DFT-PBEsol gives Mg$_2$LaTaO$_6$ in R$\bar{3}$ (remark: doubtful) a hole conductivity effective mass (directional harmonic mean) of 1.682 m_e.

hybrid DFT (HSE06) gives KCdCl2Br in P4/mmm a volume per atom of 30.0 A^3/atom.

hybrid DFT (HSE06) predicts that IrAgCu3 in Cm (+3.6% biaxial strain in the (001) plane, other dimensions held) has a calculated bandgap energy of 0.00 eV.

PET-MAD-S 1.6 (machine-learned potential) gives ordered ScMg$_{0.5}$Zn$_{0.5}$ in P4/mmm a volume per atom of 20.8 A^3/atom.